Compound; Space group; System; Theory; Remark; Result
polar orthorhombic (Pca21) ZrO2 with Y on 9.38% of the cation sites and V on 9.38% of the cation sites; -; stress-free, one quasi-random Zr26Y3V3O64 cell, single domain, axis 1 the long one and 3 along the polarization as counted from fluorite; r²SCAN+rVV10; "the polar phase is strongly distorted; functionals disagree widely"; "clamped-ion contribution to the piezoelectric constant e33 0.50 C m⁻²; e33^int -2.47 C m⁻²"
gaseous WF3⁻; -; triplet, anion of: tungsten trifluoride; PBE0-D3(BJ)//ωB97X-D3(BJ); the singlet is spin-contaminated, so the true gap is probably about twice this; S–T gap E_singlet − E_triplet (without ZPVE) 0.41 eV
Al3Sc; Pm-3m, no. 221; off-center Co_Sc; r²SCAN + defect scattering theory; "not checked against measurements; it's magnetic in only some functionals"; dilute-limit defect resistivity per at.% 26.0 μΩ cm per at.%
the gas-phase reaction Ga(NH2)2(NMe2) → Ga(NH2)2 + NMe2; -; -; ωB97M(2)//PBE0-D3(BJ); not checked against measurements; DH_298 (bond dissociation enthalpy) 323.0 kJ mol⁻¹
reaction cyclo[C(CH2CH3)CH2CH2CHCH]* → EtCpH* + H* on Ir(111); -; EtCpH: 1-ethylcyclopentadiene; rev-vdW-DF2; -; "breaking C-H bond distance at the TS 1.46 Å; imaginary frequency of the transition state (magnitude, rigid slab) 695 cm-1; q_Bader(ads) at the TS -0.01 e; ZPE correction to the forward barrier -0.09 eV"
second transition state in the aqueous cleavage of the Ge-Ge bond of Ge(GeH3)(SiH3)(OH)-GeH3 (a cluster model of SiGe) by HF2⁻; -; "3 further explicit waters, etchant at 1 mol/L, direct path with no adduct; at this point: Ge-F forms and 3 H transfers"; B3LYP-D4/C-PCM; -; "d(Ge–Ge) for the bond to the leaving group 4.499 Å; imaginary frequency magnitude 580 cm-1; internuclear distance of the nascent Ge–F bond 2.279 Å; ∠(incoming group···central atom–leaving group) 94 deg"
a parallel bilayer of WSe2 sliding from AbA BcB to AbA CaC stacking; -; at +4% biaxial strain, sites lettered from the bottom, anions in capitals; HSE06-D3(BJ) on r²SCAN+rVV10 geometries; not checked against measurements; "Δ(V_vac,top − V_vac,bottom) 114.8 mV; magnitude of ΔP_2D/2 on switching (out-of-plane dipole per unit area) 0.508 pC/m"
SnF4(001) slab; -; reaction Sn(acac)* + F* + Hacac(g) → Sn(acac)2* + HF(g) at a top Sn atom (originally bonded to 6 F), A = 1.65 nm² per surface cell; HSE06-D3(BJ)//r²SCAN+rVV10; not checked against measurements; ΔE of ligand uptake 0.17 eV
exchange reaction BBr3(g) + AlH3(g) → BHBr2(g) + AlH2Br(g); -; -; ωB97X-D3(BJ); -; "entropy of the singlet transition state for step 2 of 2 relative to the separated reactants at 298 K and 1 bar -132.5 J/(mol K); zero-point energy contribution to the transition-state enthalpy relative to the separated reactants (singlet pathway, step 2 of 2) 13.8 kJ mol⁻¹"
Hf0.5Zr0.5O2 (polar orthorhombic Pca2₁) doped with Yb on 12.5% of the cation sublattice and charge-balanced by vacancies on 3.12% of O sites; -; fully relaxed, single Hf14Zr14Yb4O62 SQS; r²SCAN+rVV10; -; "effective coordination number (ECN) of Yb 6.7; average bond length of Yb 2.261 Å; effective coordination number (ECN) of Hf 6.5; average bond length of Hf 2.121 Å; effective coordination number (ECN) of Zr 6.6; average bond length of Zr 2.142 Å"
amorphous InGaZnO_x (In/Ga/Zn molar ratio 2/1/3); -; "Ga atom (neighbours O at 1.84, 1.86 and 1.86 Å; nearest metal Zn at 3.02 Å; 1.82 Å from the defect) with the most spin in its sphere at an O vacancy (charge +1; the missing O was bonded to 1 In, 1 Ga and 2 Zn; nearest metals Ga at 1.8 Å, Zn at 2.2 Å, Zn at 2.3 Å, In at 2.5 Å and Zn at 3.5 Å)"; HSE06 on r²SCAN geometries; "a learned potential made the glass; this form is never the stable one in HSE06"; "s-projected atomic spin population (PAW sphere) 0.076 electrons; α minus β p-electron population in the atom's PAW sphere 0.097 electrons; d component of the site-projected spin magnetisation (PAW sphere) 0.008 electrons"
reaction Ru(dmbd)(CO)3* → Ru(CO)3* + dmbd* on Ru(0001) precovered with 7.5 O per nm²; -; 1.59 nm² cell, dmbd: 2,3-dimethylbutadiene; harmonic transition-state theory on RPBE//rev-vdW-DF2; "a lower path may have been missed; only an estimate, as no saddle converged; may be too fast, as any rise to the separated fragments isn't counted"; log10 of the reactive uptake coefficient at 300 °C, excluding site blocking by the layer -17.2